[r²SCAN+rVV10//rev-vdW-DF2] reaction Mo(CH2CHCH2)Cp(CO)2* → Mo(CH2CCH2)Cp(CO)2* + H* on Mo(321) precovered with 6.6 CO per nm², 1.67 nm² cell (remark: the same calculation in rev-vdW-DF2 missed its lab check on clean surfaces' barriers; the barrier may be far too high, as the path may not begin at the reactant's lowest pose; the clean surface was searched harder than the layer): energy of the transition state less that on the clean surface, both relative to the gas = 2.17 eV